DFT results

DFT-LDA run on W2Mo (space group I4/mmm), (001) surface, 4.7 Å film finished: density of states within about 0.2 eV of the Fermi level = 2.011 states/eV per atom
DFT (PBE) run on W3Ge2Si4 (space group Fmm2), (010) surface, 6.9 Å film finished: density of states within about 0.2 eV of the Fermi level = 0.703 states/eV per atom
DFT-LDA run on ZrTe2 (space group P-3m1), sheet, 1 layer finished: density of states within about 0.2 eV of the Fermi level = 0.345 states/eV per atom
PBEsol+D3(BJ) run on distrontium copper trioxide (space group Immm, no. 71), (001) facet, 18.8 Å thin film (remark: doubtful) finished: density of states within about 0.2 eV of the Fermi level = 0.114 states/eV per atom